Formula & Space group & System & Theory & Remark & Result \\
\hline
HfPt8 & No. 139 & neutral Pt-site vacancy (VPt) (next to 1 Hf and 11 Pt), 27-atom host supercell & HISS & - & density of states within about 0.4 eV of the Fermi level 0.577 states/eV per atom \\
B2Nb3 & No. 127 & - & r2SCAN+SOC & - & density of states within about 0.4 eV of the Fermi level 0.295 states/eV per atom \\
MgS8Sr3Y3 & No. 166 & neutral Y-site vacancy (VY), 30-atom host supercell & HSE12s & - & density of states within about 0.4 eV of the Fermi level 0.200 states/eV per atom \\
La13Zn2 & No. 2 & Cd atom occupying a Zn lattice site (CdZn), 1/4 substitution & r2SCAN & - & density of states within about 0.4 eV of the Fermi level 1.299 states/eV per atom \\
AgAu2Mg2Sc2Zn & No. 115 & neutral Au antisite on the Zn site (AuZn), 32-atom host supercell & r2SCAN+D3(BJ) & - & density of states within about 0.4 eV of the Fermi level 0.489 states/eV per atom \\
NOZr3 & No. 148 & neutral interstitial Zr (Zr_i), 30-atom host supercell & vdW-DF3-opt1 & - & density of states within about 0.4 eV of the Fermi level 0.452 states/eV per atom \\
MoSi2-type PdTi2 & - & Pt atom occupying a Pd lattice site (PtPd), 5.56% Pt doping & HSE06 & - & density of states within about 0.4 eV of the Fermi level 0.500 states/eV per atom \\
SrRh6SiAs3 & P-6m2 & - & HSE06 & - & density of states within about 0.4 eV of the Fermi level 0.337 states/eV per atom \\
Fe3Mn2Ni3Pt2 & No. 99 & Au atom occupying a Ni lattice site (AuNi) (site 2 of 3), 16.7% Au doping & r2SCAN & not the ground state & density of states within about 0.4 eV of the Fermi level 0.647 states/eV per atom; spin polarisation near the Fermi level -52.34 %; net spin moment of the cell 39.54 μB; largest spin moment on one atom 4.068 μB \\
Mg2Pd2Pt3 & No. 12 & - & HSE06 & - & density of states within about 0.4 eV of the Fermi level 0.436 states/eV per atom \\
CuPt7 & No. 225 & Hf atom occupying a Pt lattice site (HfPt) (next to 12 Pt), 1/28 substitution & r2SCAN & - & density of states within about 0.4 eV of the Fermi level 1.002 states/eV per atom \\
Au3Cu13 & No. 38 & neutral Au-site vacancy (VAu) (next to 1 Au and 11 Cu), 32-atom host supercell & PBEsol & - & density of states within about 0.4 eV of the Fermi level 0.311 states/eV per atom \\
PdSi2Ti2 & No. 12 & - & SG4 & - & density of states within about 0.4 eV of the Fermi level 0.609 states/eV per atom \\
AlPtSr2 & No. 160 & - & r2SCAN & - & density of states within about 0.4 eV of the Fermi level 0.772 states/eV per atom \\
Mg2ScZn & No. 99 & neutral Mg antisite on the Zn site (MgZn), 32-atom host supercell & HSE06 & - & density of states within about 0.4 eV of the Fermi level 0.477 states/eV per atom \\
Ag5Y & No. 216 & - & HSE06 & - & density of states within about 0.4 eV of the Fermi level 0.446 states/eV per atom \\
PRhTi & No. 157 & As atom occupying a P lattice site (AsP) (next to 6 Rh and 3 Ti), 1/9 substitution & PBEsol & - & density of states within about 0.4 eV of the Fermi level 0.662 states/eV per atom \\
Au3Mg5 & No. 140 & Zn atom occupying an Au lattice site (ZnAu) (next to 10 Mg), 8.33% Zn doping & HSE06 & - & density of states within about 0.4 eV of the Fermi level 0.225 states/eV per atom \\
Rh2Sn & Pnma & - & vdW-DF3-opt2 & - & density of states within about 0.4 eV of the Fermi level 0.744 states/eV per atom \\
Co3Rh2Ru3 & No. 25 & - & PBEsol & - & density of states within about 0.4 eV of the Fermi level 1.271 states/eV per atom; spin polarisation near the Fermi level 1.66 %; largest spin moment on one atom 1.294 μB; energy of mixing from Ru3Rh5 and Ru3Co5 in the Pmm2 structure 10.82 meV/atom \\
C13Nb7PTa7V7 & No. 146 & - & HSE06 & - & density of states within about 0.4 eV of the Fermi level 0.345 states/eV per atom \\
Au3In2Sn & No. 11 & - & MS-B86bl & - & density of states within about 0.4 eV of the Fermi level 0.315 states/eV per atom \\
ThPt4Ge12 & Im-3 & Ag substituting for Pt, 1 in 8 & r2SCAN+SOC & - & density of states within about 0.4 eV of the Fermi level 0.401 states/eV per atom \\
RuSn2 & No. 140 & Be atom occupying a Sn lattice site (BeSn), 1/16 substitution & HSE12s & - & density of states within about 0.4 eV of the Fermi level 0.455 states/eV per atom \\
La3Pt4Zn4 & No. 12 & - & HSE06 & - & density of states within about 0.4 eV of the Fermi level 0.433 states/eV per atom \\
Co7Ge6Ti4 & No. 229 & Sn atom occupying a Co lattice site (SnCo) (6-fold site), 1/14 substitution & LDA & - & density of states within about 0.4 eV of the Fermi level 0.928 states/eV per atom; largest spin moment on one atom 0.002 μB \\
ordered TiW0.5Mo0.5Te4 & No. 187 & Nb atom occupying a W lattice site (NbW), 1/4 substitution & rVV10 & - & density of states within about 0.4 eV of the Fermi level 0.514 states/eV per atom \\
BaIn3Mg & No. 119 & - & r2SCAN & - & density of states within about 0.4 eV of the Fermi level 0.302 states/eV per atom; shear modulus (Hill average) 28.17 GPa; Young's modulus (Hill average) 68.39 GPa; Poisson's ratio (Hill average) 0.214; longitudinal speed of sound in a polycrystal 3.686 km/s; transverse speed of sound in a polycrystal 2.224 km/s \\
Co4FeZr & No. 216 & Pt atom occupying a Fe lattice site (PtFe), 1/4 substitution & MS-PBEl & - & density of states within about 0.4 eV of the Fermi level 0.881 states/eV per atom; spin polarisation near the Fermi level -55.80 %; net spin moment of the cell 30.88 μB; largest spin moment on one atom 3.048 μB \\
Au3Si2Sr & No. 2 & Ga atom occupying a Si lattice site (GaSi) (6-fold site), 1/8 substitution & BLYP & - & density of states within about 0.4 eV of the Fermi level 0.365 states/eV per atom \\
C4N4TaZr7 & No. 6 & - & HSE03 & - & density of states within about 0.4 eV of the Fermi level 0.257 states/eV per atom \\
MoSe2Te2Ti & No. 156 & P atom occupying a Se lattice site (PSe) (site 4 of 4), 1/12 substitution & HSE06 & - & density of states within about 0.4 eV of the Fermi level 0.249 states/eV per atom \\